Relaxed structures from a DFT study of B on Ge's site next to Sb on Ge's site in Ge (Fd-3m); at the measured lattice

They can include metastable forms, forms that only their symmetry keeps from distorting, and reference structures, such as a clean host or a free molecule. Many lattices were held, and may come from another functional. Learned potentials proposed many of the starting structures, and made any amorphous part.

A supercell with the defect (1 B, 214 Ge and 1 Sb atoms), relaxed in r2SCAN:
216
Lattice="-16.9712 0.0001 0 -0.0001 16.9732 0 0 0 -16.9735" pbc="T T T"
Ge -16.263 0.704 -16.265
Ge -10.607 0.707 -16.264
Ge -4.946 0.701 -16.261
Ge -13.44 3.541 -16.261
Ge -7.78 3.535 -16.264
Ge -2.117 3.53 -16.273
Ge -10.614 6.369 -16.262
Ge -4.949 6.366 -16.272
Ge -7.785 9.198 -16.273
Ge -2.122 9.193 -16.258
Ge -16.258 12.029 -16.255
Ge -10.61 12.024 -16.265
Ge -7.773 14.847 -16.262
Ge -13.435 14.852 -16.267
Ge -16.271 6.401 -16.231
Ge -13.464 9.201 -16.238
Ge -4.914 12.016 -16.232
Ge -2.114 14.824 -16.238
Ge -12.022 2.125 -14.851
Ge -6.361 2.12 -14.852
Ge -0.704 2.121 -14.852
Ge -3.534 4.942 -14.867
Ge -9.195 4.953 -14.852
Ge -6.373 7.781 -14.867
Ge -9.194 10.611 -14.852
Ge -12.022 13.438 -14.853
Ge -14.849 16.266 -14.853
Ge -9.189 16.265 -14.851
Ge -14.852 4.965 -14.849
Ge -12.03 7.787 -14.85
Ge -0.688 7.851 -14.802
Ge -14.889 10.604 -14.812
Ge -3.464 10.627 -14.802
Ge -6.35 13.435 -14.849
Ge -0.712 13.398 -14.812
Ge -3.528 16.258 -14.85
Ge -2.103 6.354 -13.472
Ge -4.961 9.212 -13.472
Ge -13.437 0.704 -13.438
Ge -7.768 0.696 -13.435
Ge -2.116 0.7 -13.437
Ge -16.263 3.538 -13.439
Ge -10.619 3.547 -13.435
Ge -4.946 3.534 -13.439
Ge -13.47 6.401 -13.431
Ge -7.78 6.369 -13.439
Ge -10.615 9.2 -13.436
Ge -13.447 12.029 -13.444
Ge -7.777 12.024 -13.439
Ge -16.257 14.84 -13.444
Ge -10.61 14.85 -13.438
Ge -4.914 14.817 -13.431
Ge -16.406 9.372 -13.295
Ge -1.944 11.881 -13.296
Ge -3.581 7.734 -12.103
B -0.626 10.69 -12.105
Ge -14.85 2.121 -12.025
Ge -9.197 2.117 -12.028
Ge -3.532 2.117 -12.028
Ge -12.04 4.972 -12.028
Ge -6.36 4.955 -12.029
Ge -0.706 4.953 -12.024
Ge -9.197 7.783 -12.028
Ge -14.899 7.851 -12.042
Ge -12.034 10.614 -12.028
Ge -6.362 10.61 -12.024
Ge -14.889 13.398 -12.018
Ge -9.194 13.437 -12.025
Ge -3.464 13.387 -12.042
Ge -6.343 16.248 -12.028
Ge -12.037 16.251 -12.023
Ge -0.702 16.254 -12.028
Sb -1.969 9.347 -10.762
Ge -16.406 11.881 -10.787
Ge -16.265 0.7 -10.614
Ge -10.618 0.696 -10.612
Ge -4.947 0.702 -10.61
Ge -13.429 3.53 -10.613
Ge -7.78 3.534 -10.611
Ge -2.116 3.529 -10.613
Ge -16.229 6.354 -10.627
Ge -10.612 6.367 -10.61
Ge -4.95 6.364 -10.592
Ge -13.444 9.193 -10.608
Ge -7.786 9.199 -10.613
Ge -10.615 12.022 -10.614
Ge -4.961 12.057 -10.627
Ge -13.464 14.823 -10.616
Ge -2.122 14.843 -10.608
Ge -7.785 14.858 -10.613
Ge -14.9 10.628 -9.266
Ge -0.688 13.387 -9.266
Ge -12.02 2.117 -9.197
Ge -6.364 2.119 -9.199
Ge -0.702 2.117 -9.198
Ge -14.835 4.942 -9.195
Ge -3.531 4.94 -9.198
Ge -9.196 4.951 -9.199
Ge -12.022 7.785 -9.2
Ge -6.375 7.784 -9.198
Ge -9.197 10.613 -9.198
Ge -12.03 13.435 -9.201
Ge -6.373 13.452 -9.195
Ge -14.852 16.258 -9.201
Ge -9.198 16.267 -9.198
Ge -3.53 16.265 -9.2
Ge -0.627 7.735 -9.149
Ge -3.581 10.688 -9.149
Ge -13.44 0.701 -7.784
Ge -7.782 0.705 -7.78
Ge -2.12 0.702 -7.782
Ge -16.263 3.534 -7.784
Ge -10.609 3.533 -7.78
Ge -4.952 3.53 -7.777
Ge -13.43 6.366 -7.78
Ge -7.784 6.363 -7.777
Ge -2.137 6.364 -7.779
Ge -16.229 9.213 -7.769
Ge -10.612 9.196 -7.782
Ge -4.951 9.178 -7.779
Ge -13.47 12.016 -7.816
Ge -7.78 12.024 -7.784
Ge -2.103 12.057 -7.769
Ge -16.271 14.817 -7.816
Ge -10.614 14.847 -7.784
Ge -4.949 14.857 -7.78
Ge -14.849 2.12 -6.368
Ge -9.193 2.122 -6.366
Ge -3.531 2.118 -6.365
Ge -12.02 4.951 -6.365
Ge -6.364 4.951 -6.365
Ge -0.7 4.955 -6.369
Ge -14.835 7.781 -6.357
Ge -9.196 7.784 -6.365
Ge -3.531 7.784 -6.354
Ge -12.04 10.613 -6.386
Ge -6.36 10.615 -6.369
Ge -0.706 10.61 -6.368
Ge -14.852 13.435 -6.379
Ge -9.195 13.437 -6.368
Ge -3.535 13.452 -6.357
Ge -0.702 16.248 -6.386
Ge -12.022 16.265 -6.368
Ge -6.364 16.267 -6.365
Ge -16.266 0.696 -4.961
Ge -10.609 0.705 -4.951
Ge -16.262 12.024 -4.953
Ge -10.619 12.021 -4.961
Ge -13.44 14.847 -4.956
Ge -4.949 0.705 -4.947
Ge -13.438 3.535 -4.95
Ge -7.78 3.534 -4.949
Ge -2.119 3.534 -4.949
Ge -16.263 6.369 -4.949
Ge -10.609 6.366 -4.947
Ge -4.952 6.362 -4.945
Ge -13.429 9.198 -4.944
Ge -7.78 9.196 -4.949
Ge -2.116 9.199 -4.944
Ge -4.946 12.024 -4.949
Ge -7.78 14.849 -4.95
Ge -2.117 14.858 -4.944
Ge -12.021 2.123 -3.537
Ge -6.363 2.122 -3.536
Ge -0.702 2.117 -3.531
Ge -14.849 4.953 -3.534
Ge -9.193 4.952 -3.536
Ge -3.531 4.951 -3.533
Ge -12.02 7.783 -3.531
Ge -6.364 7.784 -3.533
Ge -0.702 7.783 -3.532
Ge -14.85 10.611 -3.535
Ge -9.197 10.613 -3.532
Ge -3.532 10.613 -3.532
Ge -12.023 13.436 -3.54
Ge -6.361 13.438 -3.534
Ge -0.705 13.437 -3.535
Ge -14.85 16.265 -3.54
Ge -9.192 16.266 -3.537
Ge -3.532 16.267 -3.531
Ge -13.438 0.707 -2.122
Ge -7.778 0.705 -2.12
Ge -2.118 0.696 -2.11
Ge -16.266 3.547 -2.11
Ge -10.609 3.536 -2.12
Ge -4.949 3.533 -2.12
Ge -13.44 6.369 -2.115
Ge -7.782 6.366 -2.12
Ge -2.12 6.367 -2.117
Ge -16.265 9.2 -2.114
Ge -10.618 9.198 -2.11
Ge -4.948 9.196 -2.117
Ge -13.437 12.024 -2.119
Ge -7.768 12.021 -2.11
Ge -2.116 12.022 -2.114
Ge -16.263 14.85 -2.119
Ge -10.607 14.849 -2.122
Ge -4.946 14.847 -2.115
Ge -14.85 2.125 -0.706
Ge -9.192 2.123 -0.707
Ge -3.532 2.117 -0.709
Ge -12.022 4.953 -0.706
Ge -6.364 4.951 -0.709
Ge -0.702 4.972 -0.689
Ge -14.852 7.787 -0.699
Ge -9.198 7.783 -0.709
Ge -3.53 7.785 -0.706
Ge -12.037 10.609 -0.692
Ge -6.343 10.613 -0.689
Ge -0.702 10.614 -0.695
Ge -14.849 13.438 -0.707
Ge -9.189 13.436 -0.706
Ge -3.528 13.435 -0.699
Ge -12.02 16.267 -0.709
Ge -6.361 16.265 -0.706
Ge -0.707 16.251 -0.692
